DFT results

| Crystal | Symmetry | observed | Functional | Result |
|---|---|---|---|---|
| Rb2Te3 | Immm | - | LDA | mass density 5.05 g/cc; E_compound − E_competing phases -37 meV/atom |
| sulvanite-type Cu3VTe4 | P-43m | - | r2SCAN | mass density 6.06 g/cc; E_compound − E_competing phases -49 meV/atom; atomisation energy per atom 3.48 eV atom⁻¹ |
| WYB4 | Cmmm | - | r2SCAN+rVV10 | mass density 8.28 g/cc; atomisation energy per atom 6.97 eV atom⁻¹; density of states at the Fermi level 0.053 per eV per atom |
| Al5C3N | P63/mmc | Al5C3N (P63mc): density 3.039 g/cm³ (X-ray density, X-ray diffraction) | r2SCAN | mass density 3.09 g/cc; E_compound − E_competing phases 46 meV/atom; atomisation energy per atom 5.56 eV atom⁻¹ |
| GaCuLa4As2F2 | P-6m2 | - | r2SCAN | mass density 6.17 g/cc; E_compound − E_competing phases 33 meV/atom; atomisation energy per atom 5.06 eV atom⁻¹; density of states at the Fermi level 0.37 per eV per atom |
| NbHf2Sb2 | I4/mmm | - | r2SCAN | mass density 10.52 g/cc; atomisation energy per atom 5.34 eV atom⁻¹; density of states at the Fermi level 0.422 per eV per atom |
| Ca7Zn16SiSb16 | C2/m | - | HSEsol | mass density 5.61 g/cc; E_compound − E_competing phases 39 meV/atom |
| ordered HfGe0.5Si1.5 | Amm2 | - | r2SCAN | mass density 8.57 g/cc; E_compound − E_competing phases 38 meV/atom; density of states at the Fermi level 0.23 per eV per atom |